Simulation summary

Compound & Symmetry & Theory & Result \\
\hline
AgP2 & P21/c & r²SCAN & electron DOS mass mde 0.70 m_e; effective DOS Nc (T = 300 K) 1.5e+19 cm⁻³; energy separation to the next conduction band 0.27 eV; hole eff. mass 0.36 m_e; density of states effective mass of holes 0.50 m_e; 300 K effective density of valence-band states NV 8.8e+18 cm⁻³ \\
La2ONCl & C2/m & r²SCAN & electron DOS mass mde 3.4 m_e; effective DOS Nc (T = 300 K) 1.6e+20 cm⁻³; energy separation to the next conduction band 0.66 eV; hole eff. mass 2.2 m_e; density of states effective mass of holes 4.6 m_e; 300 K effective density of valence-band states NV 2.5e+20 cm⁻³ \\
Ba3ScGa2O8 & C2/m & r²SCAN & electron DOS mass mde 3.2 m_e; effective DOS Nc (T = 300 K) 1.4e+20 cm⁻³; energy difference from the first conduction band to the next with the same spin 3.97 eV; energy of the opposite-spin conduction band minimum above the CBM 3.19 eV; hole eff. mass 2.2 m_e; density of states effective mass of holes 3.3 m_e \\
Li8NbO6 & P-1 & r²SCAN & electron DOS mass mde 7.4 m_e; effective DOS Nc (T = 300 K) 5e+20 cm⁻³; energy difference from the first conduction band to the next with the same spin 0.17 eV; hole eff. mass 16 m_e; density of states effective mass of holes 12 m_e; 300 K effective density of valence-band states NV 1e+21 cm⁻³ \\
BiAsTe3 & P21/m & r²SCAN+rVV10 & electron DOS mass mde 0.97 m_e; effective DOS Nc (T = 300 K) 2.4e+19 cm⁻³; energy separation to the next conduction band 0.27 eV; hole eff. mass 0.54 m_e; density of states effective mass of holes 1.9 m_e; 300 K effective density of valence-band states NV 6.7e+19 cm⁻³ \\
CaCeAg2Br8 & P2/m & r²SCAN+rVV10 & electron DOS mass mde 32 m_e; effective DOS Nc (T = 300 K) 4.5e+21 cm⁻³; energy separation to the next conduction band 0.07 eV; hole eff. mass 2.2 m_e; density of states effective mass of holes 5.1 m_e; 300 K effective density of valence-band states NV 2.9e+20 cm⁻³ \\
CsKLi2Te2 & P4mm & r²SCAN+rVV10 & electron DOS mass mde 0.29 m_e; effective DOS Nc (T = 300 K) 4e+18 cm⁻³; energy separation to the next conduction band 0.32 eV; hole eff. mass 1.1 m_e; density of states effective mass of holes 2.2 m_e; 300 K effective density of valence-band states NV 8.4e+19 cm⁻³ \\
BaSrMgSbAs & Cmc21 & r²SCAN+rVV10 & electron DOS mass mde 0.64 m_e; effective DOS Nc (T = 300 K) 1.3e+19 cm⁻³; energy separation to the next conduction band 0.43 eV; hole eff. mass 0.59 m_e; density of states effective mass of holes 0.85 m_e; 300 K effective density of valence-band states NV 2e+19 cm⁻³ \\